When S(O) in La₅B₂N₄O₂ (space group P-1) (1 out of 4) is calculated with r2SCAN, the lattice parameter a is 3.710 Å, the b is 6.580 Å, the cell length c is 9.119 Å, the average of the 7 shortest interatomic distances from the doping site is 2.880 Å and the ΔV/V (per-atom volumes) is 3.811 %.
We ran r2SCAN on Hf₂ZnSi (space group P-1) and found that its lattice parameter a is 3.713 Å, its b is 5.325 Å and its cell length c is 7.588 Å.
We ran PBEsol on W substituting for V (12-fold site) in V5Sb4 (space group I4/m) (1 in 15) and found that its density of states within about 0.4 eV of the Fermi energy is 0.686 states/eV per atom.
When the (010) surface plane of CdSiN₂ (space group Pna2₁) (slab thickness = 13.3 Å) is calculated with r2SCAN+SOC (remark: doubtful: it includes the strain energy of another functional's geometry), the surface energy is 1.9 J/m².
When Mg₅In₆Ga (space group Immm) is calculated with PBEsol (remark: without LO-TO splitting), the highest optical phonon frequency at Γ is 205 cm-1.
When Sr₂Sc₂Ag₂Te₃Se₃ (space group Amm2) is calculated with AM05, the cell volume per atom is 26 A^3/atom.
When Ta₈Ir (space group I4/mmm) is calculated with r2SCAN, the lattice parameter a is 9.727 Å and the cell length c is 3.321 Å.
We ran HSE06 on the (110) surface plane of HfZr₂C₃ (space group I4/mmm) (slab thickness = 9.3 Å) and found that its WF is 4.0 eV.
When the (10-10) surface plane of La₃ZnAl₃Si₂ (space group P-62m) (slab thickness = 12.5 Å) is calculated with PBEsol, the surface energy is 1.1 J/m².
We ran r2SCAN on the (110) surface plane of Sn₂SSe₂Te (space group Imm2) (slab thickness = 10.9 Å) (remark: doubtful: it includes the strain energy of another functional's geometry) and found that its surface energy is 0.3 J/m².
We ran BEEF-vdW on a sheet of FeGeOSe (space group Pca2₁) (number of layers: 2) (remark: not the ground state; doubtful: the cells may differ in a second way, such as a distortion that only some of them made, so their differences needn't come from the stated change) and found that its electron affinity (EA) is 4.6 eV.
When Ti₄PbSiN₂ (space group P2/m) is calculated with r2SCAN, the density ρ is 6.806 g/cm³ and the average nearest-neighbor distance is 2.251 Å.
When Pd₂Ni (space group P-1) is calculated with HSE06, the calculated VBM–CBM gap is 0.0 eV.
When Ga substituting for As (next to 6 Nb) in TaNbCAs (space group P-6m2) (1 in 8) is calculated with OFR2 (remark: doubtful: it includes the strain energy of another functional's geometry), the ΔE_sub is 0.7 eV.
We ran BLYP on the (100) surface plane of Ni₃Fe (space group P4/nmm) (slab thickness = 3.7 Å) and found that its calculated VBM–CBM gap is 0.0 eV.
When the (110) surface plane of LiTlHgTe₂ (space group C2/m) (slab thickness = 8.6 Å) is calculated with HISS, the electron affinity (EA) is 3.4 eV.
When the (010) surface plane of CoCu₂Al₄ (space group Cm) (slab thickness = 4.1 Å) is calculated with HSE06, the calculated VBM–CBM gap is 0.0 eV.
We ran PBEsol on Ti(Lu) in lutetium aluminium garnet (space group Ia-3d) (1 out of 12) and found that its net magnetic moment of the simulation cell (spin only) is 1 μ_B and its largest atomic spin magnetic moment is 0.786 μ_B.
We ran PBEsol on v(In)× in TiVInC (space group P6₃mc) (32-atom supercell, elemental reference states) and found that its defect formation enthalpy ΔHf is 2.3 eV.
We ran HSE06 on CdZn₃S₄ (space group Cm) and found that its lattice parameter a is 14.50 Å, its b is 3.906 Å, its cell length c is 6.793 Å, its density ρ is 4.259 g/cm³, its average nearest-neighbor distance is 2.372 Å and its cell angle beta (conventional cell) is 117.7 degrees.
We ran HSE06 on V(S)× (site 2 of 3) in Na₅InS₄ (space group P2₁/m) (40 atoms/cell) and found that its calculated maximum gap around the Fermi energy is 2.335 eV and its calculated occupied-unoccupied gap is 2.335 eV.
When the (010) surface plane of scrutinyite (plumbic oxide) (slab thickness = 11.9 Å) is calculated with MACE-MPA-0 (machine-learned potential), the surface energy is 0.8 J/m².
We ran BEEF-vdW on the (11-20) surface of CuGeAsSe (space group R3m) (5.9 Å film) (remark: doubtful) and found that its density of states within about 0.2 eV of the Fermi energy is 0.471 states/eV per atom.
When the (101) surface of VAu3 (space group P4/nmm) (9.1 Å film) is calculated with HSE06, the density of states within about 0.2 eV of the Fermi energy is 0.388 states/eV per atom.